Calculated properties

one Ar atom on free-standing monolayer 1H-MoS2 with one Mo vacancy (at the transition state for passing through) was studied in HSE06-D3(BJ) on r2SCAN+rVV10 geometries, where its calculated Γ-point energy gap E_g in a supercell with 80 sheet atoms equals 1.08 eV. one H2 molecule on free-standing pristine monolayer InSe (at the maximum of the minimum-energy path through the sheet) was studied in HSE06-D3(BJ) on r2SCAN+rVV10 geometries, where its calculated Γ-point energy gap E_g in a supercell with 64 sheet atoms equals 2.41 eV. Within HSE06-D3(BJ) on r2SCAN+rVV10 geometries, a single bromine atom on an unsupported h-BN monolayer missing one nitrogen atom (the relaxed defect's two sides differ, and one is called the upper, where it lands from below) is found to have a calculated Γ-point energy gap E_g in a supercell with 71 sheet atoms of 5.04 eV. Within r2SCAN+rVV10, an individual Cl atom on a suspended, defect-free hexagonal bilayer SiO2 membrane (at its landing site) is found to have a calculated Γ-point energy gap E_g in a supercell with 84 sheet atoms of 1.46 eV. a single H2O molecule on a free-standing h-BN monolayer with a pore formed by removing one six-membered ring and passivating each of the 6 edge atoms with one H (at the bottom of the physisorption potential well) was studied in HSE06-D3(BJ) on r2SCAN+rVV10 geometries, where its calculated Γ-point energy gap E_g in a supercell with 72 sheet atoms equals 5.58 eV. Within HSE06-D3(BJ) on r2SCAN+rVV10 geometries, a single HCl molecule on pristine unsupported hexagonal BL SiO2 (in its well within the opening) is found to have a calculated Γ-point energy gap E_g in a supercell with 84 sheet atoms of 7.34 eV. Within HSE06-D3(BJ) on r2SCAN+rVV10 geometries, one Ar atom on free-standing monolayer h-BN with a triangular nine-atom hole (six B and three N) whose 9 rim atoms each carry one H (at the maximum of the minimum-energy path through the sheet) is found to have a calculated Γ-point energy gap E_g in a supercell with 96 sheet atoms of 5.43 eV. one He atom on free-standing pristine monolayer 1T-HfS2 (in its physisorption well) was studied in HSE06-D3(BJ) on r2SCAN+rVV10 geometries, where its calculated Γ-point energy gap E_g in a supercell with 48 sheet atoms equals 2.14 eV.